Within MACE-MPA-0 (machine-learned potential), cubic YK2O6I (Fm-3m, cubic) (biaxially strained by +2% in the (001) plane) (remark: without LO-TO splitting) is found to have a highest-frequency Γ mode without LO–TO splitting of 681 1/cm.